Relaxed structures from a DFT study of interstitial O near the interface of amorphous HfO2 on amorphous Al2O3

They can include metastable forms and reference structures, such as a clean host or a free molecule. Learned potentials proposed many of the starting structures, and made any amorphous part.

A periodic cell (Al52Hf40O159, charge +1, net moment 1 μB), relaxed in r2SCAN:
251
Lattice="11 0 0 0 11 0 0 0 23.3476" pbc="T T T"
Al 3.302 7.17 0.052
O 0.751 4.521 0.16
Hf 0.046 6.562 0.245
Hf 4.701 2.291 0.445
Hf 1.196 9.502 0.369
O 9.67 3.089 0.529
O 2.423 0.169 0.565
O 3.745 5.464 0.564
O 7.12 7.296 0.607
Hf 8.176 1.841 0.827
Hf 4.523 10.001 1.012
Hf 8.086 8.958 1.134
O 1.741 7.604 1.197
O 10.071 8.24 1.173
O 4.423 7.835 1.359
O 8.596 10.983 1.496
O 7.476 5.014 1.592
O 0.978 1.94 1.686
O 5.071 3.757 1.947
Hf 5.36 5.821 1.855
O 6.316 9.828 1.853
O 4.423 1.145 2.018
O 10.197 5.662 2.035
Hf 0.069 3.773 2.147
O 0.902 9.839 2.386
O 7.077 1.774 2.634
O 3.455 9.939 2.706
Hf 2.337 0.717 2.763
O 1.66 4.406 3.026
Hf 2.912 7.999 3.101
Hf 10.694 8.276 3.17
O 8.445 9.03 3.208
Hf 8.435 5.273 3.339
O 3.929 6.288 3.358
Hf 7.361 10.897 3.409
O 9.54 3.489 3.538
O 6.603 6.471 3.512
Hf 5.271 2.633 3.653
O 1.213 7.122 3.731
O 3.455 1.832 4.123
O 9.434 6.952 4.209
O 7.063 3.965 4.338
O 1.23 0.846 4.433
O 8.966 0.546 4.491
O 4.482 4.239 4.58
Hf 2.565 5.158 4.584
Hf 7.481 7.928 4.765
O 6.397 9.743 4.822
Hf 8.39 2.498 5.025
O 3.213 8.449 5.014
O 10.792 9.119 4.998
O 6.439 1.528 5.107
Hf 10.756 0.081 5.482
O 1.839 3.519 5.542
Hf 5.734 5.543 5.574
O 7.769 6.006 5.731
O 5.744 7.546 5.878
O 4.107 0.211 6.079
Hf 2.592 1.635 6.068
O 1.378 6.061 6.107
Hf 10.521 7.174 6.149
Hf 4.617 9.251 6.08
O 10.294 2.07 6.18
O 10.079 5.11 6.16
O 8.607 8.54 6.285
O 3.871 5.65 6.669
O 1.399 0.017 6.83
O 4.255 2.76 6.83
O 8.127 3.177 6.876
Hf 0.653 4.135 7.043
Hf 5.618 1.222 7.114
O 7.712 0.825 7.447
O 0.888 8.173 7.391
O 9.886 10.621 7.42
O 6.311 5.003 7.474
Hf 8.402 5.095 7.49
Hf 7.899 9.837 7.571
Hf 2.571 6.932 7.737
O 5.857 10.129 7.696
O 1.623 2.45 7.854
O 9.559 6.848 7.947
O 3.68 8.698 7.895
Hf 9.398 1.786 8.052
Hf 4.714 4.156 8.333
O 10.038 3.842 8.436
Hf 0.659 9.949 8.362
O 1.544 5.281 8.467
O 3.905 0.876 8.736
O 5.923 2.46 8.69
O 4.049 5.953 9.288
O 0.006 0.822 9.363
O 8.36 9.257 9.364
Hf 4.283 10.004 9.479
Hf 2.144 1.645 9.667
O 8.171 5.444 9.652
O 2.118 10.365 9.739
O 3.337 3.435 9.787
Hf 9.475 7.409 9.902
O 10.978 8.724 9.949
O 8.881 2.152 9.969
O 2.18 7.293 9.996
O 5.745 8.525 10.004
O 5.867 0.085 10.418
O 5.707 4.139 10.426
Hf 2.224 5.207 10.364
O 0.871 3.682 10.543
Hf 9.675 3.979 10.52
Hf 5.306 2.099 10.578
Hf 4.505 7.174 10.875
Al 6.981 5.107 11.027
O 10.528 6.005 10.962
Hf 7.197 9.653 11.055
Hf 10.182 0.798 11.28
O 3.599 1.325 11.262
O 3.62 8.983 11.264
Hf 1.512 8.897 11.412
O 8.395 7.897 11.506
O 1.216 1.395 11.656
O 8.284 0.211 11.783
O 6.226 6.512 11.825
O 8.279 4.406 11.969
O 3.237 5.963 12.041
O 10.153 2.682 12.092
O 10.93 10.079 12.124
O 6.739 2.085 12.204
Al 0.867 3.129 12.249
Al 10.724 6.243 12.747
Al 2.701 1.184 12.781
O 1.087 7.426 12.826
O 5.682 2.532 12.947
Al 7.45 7.294 12.962
O 6.758 9.064 12.952
O 0.639 4.75 13.054
O 2.069 10.401 13.193
Al 8.12 1.296 13.311
O 2.231 2.9 13.372
O 9.048 6.295 13.514
O 9.793 0.721 13.701
Al 2.743 6.593 13.67
O 4.113 0.656 13.807
Al 8.283 4.532 13.868
O 6.578 4.707 13.885
Al 0.294 10.655 13.877
O 3.484 8.199 14.021
O 8.578 2.802 14.242
Al 3.472 9.983 14.275
O 6.915 0.505 14.386
O 4.32 5.951 14.564
Al 6.802 9.716 14.601
Al 5.39 1.397 14.742
Al 1.492 4.054 14.681
O 6.731 7.336 14.733
O 0.84 1.189 14.87
Al 10.178 2.123 14.898
Al 5.397 4.712 15.112
O 1.893 5.805 15.078
Al 4.87 7.595 15.062
O 10.788 9.642 15.23
O 10.787 3.808 15.314
O 5.146 9.529 15.255
O 5.095 3 15.448
O 8.185 9.222 15.588
O 8.398 5.237 15.817
O 2.894 10.657 15.816
Al 8.181 7.306 15.895
O 2.312 3.147 16.017
Al 2.14 1.281 16.064
O 9.962 7.094 16.195
O 9.613 1.226 16.317
Al 9.305 10.421 16.34
Al 10.188 5.173 16.417
Al 0.037 8.458 16.515
O 5.193 0.86 16.605
Al 2.174 6.217 16.818
O 4.363 7.514 16.751
O 5.853 4.947 16.924
Al 4.328 10.281 16.917
Al 5.454 2.525 17.135
O 1.611 7.909 17.156
Al 7.623 4.657 17.334
O 7.206 2.84 17.387
O 0.656 5.488 17.364
O 7.378 7.262 17.521
O 7.992 0.003 17.623
Al 8.508 1.677 17.581
O 10.313 9.702 17.643
O 2.532 1.512 17.765
Al 2.526 3.364 17.785
O 9.548 4.329 17.924
O 3.182 5.187 17.871
Al 5.661 7.755 17.875
O 5.598 9.521 18.029
O 3.034 10.067 18.239
O 4.392 3.165 18.438
Al 4.895 5.059 18.459
Al 2.154 8.653 18.676
Al 7.008 10.218 18.8
O 1.163 3.54 18.954
Al 0.138 5.048 19.048
O 7.619 5.143 19.076
O 9.131 2.054 19.156
O 5.344 6.66 19.207
Al 10.697 10.374 19.241
Al 2.685 0.495 19.29
Al 8.027 6.953 19.295
O 9.755 6.844 19.507
O 0.858 0.633 19.564
Al 8.811 3.846 19.591
O 7.694 8.823 19.593
O 0.696 8.986 19.655
O 1.136 6.248 19.965
O 3.063 7.927 19.972
O 6.713 0.455 20.099
Al 0.998 2.311 20.213
O 2.751 2 20.305
O 5.343 4.474 20.262
Al 3.975 3.229 20.4
O 9.447 10.778 20.398
Al 0.027 7.557 20.451
Al 8.277 1.304 20.56
O 10.263 4.231 20.551
O 3.782 10.657 20.583
Al 2.692 6.32 20.806
O 7.836 3.065 20.88
Al 5.718 6.109 21.007
O 2.986 4.543 21.149
O 7.297 6.943 21.06
Al 3.984 8.895 21.174
Al 5.298 0.312 21.277
Al 7.264 8.676 21.303
O 5.074 2.26 21.428
O 5.681 9.375 21.544
Al 6.383 3.506 21.666
O 4.325 6.983 21.752
O 0.477 2.421 21.924
Al 9.557 10.632 22.148
O 0.066 8.095 22.165
O 8.497 1.022 22.325
Al 10.371 3.879 22.362
O 6.353 5.104 22.448
O 1.938 6.363 22.448
O 8.409 9.321 22.48
O 9.439 5.547 22.734
O 3.12 8.978 22.812
Al 2.508 4.573 22.924
O 0.093 10.961 22.902
O 5.189 0.394 23.054
Al 1.349 1.558 23.296
O 6.633 2.727 23.312
O 2.829 2.807 23.25
Al 7.764 5.763 23.317

A periodic cell (Al52Hf40O159, charge -1, net moment 1 μB), relaxed in r2SCAN:
251
Lattice="11 0 0 0 11 0 0 0 23.3476" pbc="T T T"
Al 7.792 5.753 0.007
Al 3.32 7.182 0.025
O 0.77 4.536 0.156
Hf 0.057 6.573 0.267
Hf 1.207 9.522 0.333
Hf 4.713 2.308 0.443
O 2.434 0.188 0.525
O 9.686 3.095 0.513
O 3.769 5.472 0.531
O 7.12 7.276 0.638
Hf 8.183 1.855 0.81
Hf 4.517 10.01 0.987
Hf 8.062 8.97 1.092
O 1.753 7.63 1.172
O 10.035 8.23 1.162
O 4.431 7.843 1.337
O 8.606 10.994 1.46
O 7.485 4.992 1.605
O 1.005 1.961 1.679
O 6.313 9.848 1.82
Hf 5.366 5.834 1.857
O 4.412 1.149 2.006
O 5.07 3.765 1.951
O 10.188 5.641 2.016
Hf 0.077 3.787 2.161
O 0.858 9.907 2.328
O 7.051 1.771 2.589
O 3.418 9.937 2.662
Hf 2.349 0.739 2.759
O 1.643 4.444 3.055
Hf 2.89 7.997 3.091
Hf 10.644 8.407 3.155
O 8.435 9.064 3.177
O 3.898 6.279 3.323
Hf 8.441 5.277 3.358
Hf 7.362 10.916 3.404
O 9.546 3.486 3.535
O 6.587 6.472 3.497
Hf 5.292 2.629 3.656
O 1.144 7.238 3.702
O 3.474 1.846 4.124
O 9.424 6.988 4.164
O 7.083 3.962 4.337
O 1.26 0.854 4.439
O 8.977 0.571 4.469
O 4.519 4.233 4.591
Hf 2.621 5.132 4.628
Hf 7.467 7.944 4.738
O 6.361 9.745 4.752
O 3.216 8.478 4.986
O 10.756 9.185 4.996
O 6.47 1.521 5.094
Hf 8.391 2.51 5.052
Hf 10.768 0.133 5.498
O 1.893 3.494 5.556
Hf 5.735 5.552 5.611
O 7.772 6.032 5.703
O 5.765 7.571 5.877
O 4.179 0.224 6.008
O 1.353 6.051 6.047
Hf 2.647 1.614 6.112
O 10.071 5.086 6.096
Hf 10.552 7.178 6.071
Hf 4.622 9.254 6.075
O 10.286 2.096 6.185
O 8.573 8.595 6.235
O 3.844 5.784 6.528
O 1.406 0.018 6.828
O 4.333 2.786 6.897
O 8.099 3.178 6.899
Hf 0.635 4.113 7.013
Hf 5.625 1.205 7.178
O 0.927 8.202 7.306
O 9.888 10.631 7.416
O 7.713 0.83 7.47
O 6.312 5.002 7.478
Hf 8.445 5.116 7.47
Hf 7.914 9.84 7.579
Hf 2.561 6.944 7.692
O 5.872 10.115 7.695
O 1.611 2.439 7.82
O 9.618 6.918 7.842
O 3.703 8.689 7.889
Hf 9.399 1.81 8.09
O 10.053 3.817 8.416
O 1.547 5.273 8.392
Hf 0.634 9.92 8.353
O 3.784 0.747 8.527
Hf 4.841 4.066 8.5
O 5.88 2.322 8.88
O 10.998 0.836 9.347
O 4.095 5.912 9.281
O 8.352 9.238 9.364
O 8.359 5.503 9.507
Hf 4.283 9.996 9.494
Hf 2.192 1.62 9.59
O 3.253 3.458 9.723
O 2.09 10.324 9.742
O 2.126 7.274 9.881
Hf 9.381 7.331 9.867
O 10.941 8.696 9.905
O 8.829 2.181 9.981
O 5.77 8.496 10.025
Hf 2.212 5.201 10.297
O 5.898 4.155 10.427
O 5.859 0.032 10.453
Hf 9.493 4.065 10.55
O 0.766 3.829 10.568
Hf 5.488 2.078 10.904
Hf 4.568 7.128 10.857
O 10.444 6.058 11.041
O 3.66 1.265 11.131
Hf 7.224 9.658 11.078
O 3.598 8.92 11.219
Hf 10.229 0.829 11.278
Hf 1.495 8.838 11.316
O 8.313 7.863 11.483
O 1.27 1.472 11.576
O 8.353 0.192 11.783
O 3.162 6.037 11.985
O 10.129 2.698 12.094
O 8.145 4.429 12.058
Al 6.327 4.656 12.146
O 6.075 6.463 12.069
O 0.033 10.114 12.105
Al 0.837 3.186 12.225
O 4.798 3.643 12.179
O 6.628 1.974 12.625
Al 2.76 1.213 12.688
Al 10.719 6.279 12.786
O 1.085 7.459 12.846
Al 7.44 7.303 12.96
O 6.793 9.093 12.996
O 0.605 4.774 13.124
Al 8.195 1.31 13.319
O 2.156 10.51 13.258
O 2.198 2.892 13.364
O 4.306 0.677 13.592
O 9.047 6.34 13.577
Al 2.732 6.644 13.626
O 9.887 0.741 13.695
Al 0.383 10.678 13.886
Al 8.366 4.533 13.964
O 6.61 4.605 13.958
O 3.543 8.226 14.009
Al 5.7 1.576 14.117
O 8.678 2.808 14.309
Al 3.624 10.064 14.254
O 7.066 0.474 14.544
O 4.359 5.867 14.482
Al 1.532 4.102 14.673
O 6.745 7.311 14.743
Al 6.848 9.71 14.663
O 0.886 1.201 14.949
Al 10.257 2.117 14.944
Al 4.895 7.529 15.01
Al 5.345 4.582 15.136
O 1.945 5.861 15.071
O 10.848 9.633 15.215
O 5.195 9.513 15.313
O 5.251 2.749 15.408
O 10.872 3.802 15.392
O 8.246 9.167 15.609
O 8.459 5.204 15.819
O 3.16 10.89 15.774
Al 8.226 7.28 15.861
Al 2.24 1.39 16.034
O 2.459 3.24 15.984
O 10.002 7.077 16.212
O 9.67 1.206 16.34
Al 9.331 10.41 16.352
Al 10.276 5.19 16.45
Al 0.071 8.453 16.503
O 4.285 7.326 16.675
Al 2.325 6.282 16.806
O 5.842 4.889 16.881
Al 4.365 10.319 17.008
Al 5.54 2.372 17.181
O 1.64 7.936 17.157
Al 7.626 4.683 17.32
O 7.274 2.861 17.375
O 0.769 5.517 17.359
O 5.378 0.692 17.486
O 7.36 7.168 17.463
Al 8.538 1.659 17.57
O 10.358 9.691 17.637
O 8.026 10.984 17.606
O 2.53 1.582 17.748
Al 2.564 3.419 17.781
Al 5.613 7.609 17.792
O 3.216 5.189 17.924
O 9.643 4.405 17.973
O 5.498 9.314 18.021
O 2.956 10.095 18.188
O 4.44 3.169 18.426
Al 4.928 4.981 18.467
Al 2.126 8.678 18.687
Al 6.801 10.326 18.652
O 1.201 3.551 18.96
Al 0.191 5.044 19.024
O 9.157 2.068 19.141
O 7.632 5.149 19.06
Al 2.704 0.529 19.244
O 5.336 6.592 19.173
Al 10.702 10.389 19.233
Al 8.003 7.024 19.252
O 0.869 0.653 19.538
O 9.714 6.961 19.525
O 7.611 8.917 19.473
Al 8.839 3.868 19.585
O 0.702 9.014 19.693
O 3.075 7.935 19.94
O 1.115 6.275 19.972
O 6.713 0.46 20.105
Al 1.015 2.315 20.205
O 2.767 2 20.304
O 5.369 4.458 20.286
Al 3.99 3.227 20.397
O 9.466 10.794 20.399
Al 8.28 1.299 20.531
Al 0.009 7.585 20.47
O 3.799 10.661 20.53
O 10.285 4.253 20.556
Al 2.697 6.33 20.779
O 7.851 3.068 20.856
Al 5.744 6.123 20.986
O 7.272 7.027 20.988
O 2.992 4.552 21.124
Al 3.997 8.907 21.142
Al 7.259 8.769 21.186
Al 5.296 0.332 21.264
O 5.083 2.268 21.433
Al 6.403 3.519 21.649
O 5.672 9.403 21.554
O 4.338 6.99 21.719
O 0.499 2.437 21.915
Al 9.551 10.649 22.146
O 0.085 8.119 22.186
O 8.492 1.04 22.308
Al 10.392 3.897 22.359
O 6.42 5.132 22.413
O 1.953 6.374 22.43
O 8.39 9.333 22.437
O 9.455 5.568 22.732
O 3.131 8.989 22.779
Al 2.52 4.59 22.903
O 0.091 10.981 22.889
O 5.187 0.413 23.044
O 2.846 2.827 23.236
Al 1.367 1.579 23.287
O 6.641 2.755 23.3

A periodic cell (Al52Hf40O159, charge -1, net moment 1 μB), relaxed in r2SCAN:
251
Lattice="11 0 0 0 11 0 0 0 23.3476" pbc="T T T"
Al 3.351 7.152 -0.001
O 0.789 4.512 0.139
Hf 0.087 6.552 0.245
Hf 1.227 9.491 0.335
O 2.447 0.161 0.526
Hf 4.729 2.311 0.453
O 9.702 3.077 0.492
O 3.8 5.445 0.513
O 7.155 7.252 0.631
Hf 8.195 1.847 0.798
Hf 4.541 9.986 0.947
Hf 8.092 8.942 1.065
O 1.788 7.595 1.15
O 10.085 8.235 1.153
O 4.457 7.827 1.312
O 8.625 10.988 1.465
O 7.504 4.97 1.571
O 1.018 1.938 1.675
O 6.342 9.829 1.779
Hf 5.377 5.838 1.868
O 4.42 1.18 2.023
O 5.092 3.777 1.972
O 10.215 5.648 2.01
Hf 0.089 3.768 2.147
O 0.925 9.832 2.356
O 7.07 1.765 2.619
O 3.475 9.95 2.631
Hf 2.372 0.735 2.77
O 1.658 4.416 3.037
Hf 2.906 8.026 3.07
Hf 10.671 8.336 3.166
O 8.453 9.03 3.162
Hf 8.447 5.27 3.308
O 3.909 6.305 3.319
Hf 7.405 10.89 3.356
O 9.558 3.485 3.522
O 6.626 6.48 3.486
Hf 5.286 2.649 3.686
O 1.2 7.179 3.692
O 3.467 1.87 4.145
O 9.418 6.958 4.203
O 7.113 4.007 4.339
O 1.251 0.875 4.436
O 8.948 0.581 4.503
O 4.512 4.259 4.626
Hf 2.584 5.191 4.606
O 6.373 9.784 4.737
Hf 7.445 7.947 4.753
O 3.2 8.601 4.948
O 10.77 9.18 4.979
Hf 8.373 2.539 5.073
O 6.437 1.633 5.202
Hf 10.76 0.14 5.49
O 1.885 3.551 5.577
Hf 5.695 5.576 5.696
O 7.702 6.096 5.834
O 5.717 7.623 5.85
O 4.194 0.326 6.055
Hf 2.634 1.675 6.147
O 1.282 6.075 6.053
Hf 10.462 7.196 6.124
Hf 4.609 9.337 6.062
O 10.245 2.118 6.2
O 9.997 5.109 6.155
O 8.576 8.631 6.234
O 3.768 5.942 6.419
O 1.394 0.061 6.835
O 8.05 3.207 6.933
Hf 0.597 4.173 7.02
O 4.313 2.903 7.05
Hf 5.615 1.33 7.256
O 0.865 8.209 7.352
O 9.872 10.663 7.401
O 7.691 0.885 7.603
O 6.212 5.05 7.592
Hf 8.371 5.116 7.556
Hf 7.889 9.891 7.577
Hf 2.555 6.972 7.656
O 5.845 10.184 7.697
O 1.548 2.487 7.829
O 9.516 6.927 7.891
O 3.639 8.755 7.87
Hf 9.403 1.851 8.123
O 10.043 3.838 8.437
O 1.429 5.4 8.435
Hf 0.613 9.956 8.361
O 3.752 0.849 8.538
Hf 4.802 4.123 8.752
O 5.902 2.428 9.049
O 3.966 6.009 9.212
O 8.347 9.28 9.349
O 10.948 0.858 9.364
Hf 4.242 10.092 9.472
Hf 2.131 1.692 9.607
O 8.365 5.435 9.631
O 2.064 10.384 9.735
O 3.055 3.578 9.778
Hf 9.405 7.353 9.869
O 10.931 8.755 9.929
O 5.693 8.522 9.959
O 8.845 2.244 10.064
O 2.189 7.352 10.123
O 5.837 0.064 10.437
Hf 1.964 5.291 10.359
O 0.656 3.722 10.572
Hf 9.56 4.074 10.62
Hf 4.408 7.265 10.795
O 5.464 4.187 10.85
O 10.658 6.102 10.892
Hf 5.481 2.09 11.025
Hf 7.168 9.64 11.04
O 3.635 1.323 11.121
Hf 10.171 0.815 11.292
O 3.591 9.079 11.254
O 8.161 7.761 11.355
Hf 1.465 8.936 11.391
O 1.256 1.417 11.587
O 8.314 0.152 11.793
O 3.305 5.781 12.031
O 5.825 6.595 12.146
O 10.935 10.117 12.135
O 10.158 2.579 12.254
Al 0.847 3.133 12.255
O 9.105 4.849 12.516
O 6.66 1.927 12.629
Al 5.16 4.936 12.573
Al 2.735 1.114 12.673
Al 10.45 6.179 12.749
O 0.973 7.423 12.783
Al 7.348 7.332 12.923
O 4.684 3.097 13.007
O 0.808 4.847 13.03
O 6.77 9.106 12.955
O 2.094 10.35 13.201
O 2.255 2.839 13.343
Al 8.107 1.116 13.423
Al 2.422 6.572 13.486
O 4.236 0.528 13.551
O 8.998 6.996 13.738
O 6.607 4.495 13.792
O 9.759 0.548 13.855
O 3.455 8.026 13.914
Al 0.319 10.585 13.904
Al 8.322 4.291 14.016
Al 5.538 1.599 14.056
Al 3.578 9.921 14.212
O 4.5 5.566 14.316
O 8.583 2.612 14.396
O 6.874 0.392 14.543
Al 1.595 4.055 14.655
O 6.647 7.303 14.715
Al 6.762 9.616 14.667
O 0.906 1.149 14.824
Al 10.244 2.023 14.915
Al 4.826 7.322 14.865
O 2.051 5.787 15.06
Al 5.485 4.383 15.183
O 5.074 9.389 15.236
O 10.883 3.755 15.252
O 10.892 9.556 15.262
O 5.317 2.615 15.541
Al 8.376 7.251 15.54
O 8.222 9.156 15.588
O 8.512 5.104 15.672
O 3.115 10.795 15.737
Al 2.221 1.306 16
O 2.451 3.15 15.963
O 10.075 6.98 16.203
Al 9.345 10.367 16.345
O 9.813 1.175 16.412
Al 10.338 5.132 16.385
O 4.27 7.106 16.548
Al 0.091 8.373 16.544
Al 2.423 6.22 16.795
O 5.905 4.863 16.868
Al 4.36 10.201 16.941
O 1.676 7.852 17.172
Al 5.644 2.23 17.271
Al 7.704 4.826 17.315
O 0.843 5.405 17.303
O 7.479 6.961 17.333
O 7.336 2.857 17.439
O 8.044 -0.001 17.569
O 5.41 0.537 17.569
Al 8.62 1.659 17.575
Al 5.695 7.436 17.6
O 2.557 1.5 17.712
O 10.341 9.612 17.651
Al 2.59 3.335 17.76
O 5.561 9.149 17.817
O 9.639 4.421 17.915
O 3.258 5.085 17.934
O 3.003 10.017 18.17
O 4.498 3.073 18.426
Al 4.978 4.894 18.456
Al 6.743 10.307 18.529
Al 2.157 8.617 18.686
O 1.204 3.47 18.927
Al 0.234 4.985 18.981
O 7.667 5.137 19.102
O 5.396 6.543 19.078
Al 2.739 0.464 19.217
O 9.239 2.041 19.157
Al 8.028 7.022 19.203
Al 10.718 10.328 19.225
O 7.58 8.898 19.38
O 0.901 0.582 19.519
O 9.732 6.986 19.502
Al 8.845 3.835 19.566
O 0.744 8.973 19.69
O 1.139 6.229 19.934
O 3.113 7.879 19.927
O 6.732 0.406 20.077
Al 1.029 2.243 20.182
O 2.787 1.948 20.272
O 5.368 4.434 20.263
Al 4.003 3.182 20.381
O 9.487 10.748 20.392
Al 8.296 1.253 20.505
O 10.299 4.24 20.524
Al 0.038 7.544 20.454
O 3.835 10.614 20.503
O 7.851 3.015 20.82
Al 2.724 6.278 20.753
Al 5.795 6.108 20.922
O 7.297 7.047 20.953
O 3 4.502 21.11
Al 7.283 8.79 21.116
Al 4.034 8.861 21.125
Al 5.322 0.306 21.25
O 5.104 2.242 21.416
Al 6.42 3.493 21.622
O 5.697 9.388 21.567
O 4.381 6.953 21.689
O 0.516 2.402 21.895
Al 9.571 10.63 22.139
O 0.111 8.084 22.171
O 8.509 1.02 22.299
Al 10.416 3.875 22.328
O 6.474 5.114 22.349
O 1.983 6.343 22.403
O 8.406 9.315 22.414
O 9.483 5.548 22.716
O 3.153 8.96 22.757
Al 2.541 4.562 22.888
O 0.105 10.952 22.898
O 5.193 0.417 23.037
O 2.86 2.801 23.233
Al 1.381 1.551 23.282
O 6.654 2.75 23.294
Al 7.813 5.737 23.318
